Calculated properties

When LaPtGe₂ (Cmcm) is calculated with r2SCAN meta-GGA, the mean atoms-in-molecules (AIM) charge on La is 1.59 e, the mean atoms-in-molecules (AIM) charge on Pt is -1.27 e and the mean atoms-in-molecules (AIM) charge on Ge is -0.16 e. We ran r2SCAN meta-GGA on GaTaO₄ (gallium orthotantalate) (C2/m) and found that its mean atoms-in-molecules (AIM) charge on Ga is 2.05 e, its mean atoms-in-molecules (AIM) charge on Ta is 2.99 e and its mean atoms-in-molecules (AIM) charge on O is -1.26 e.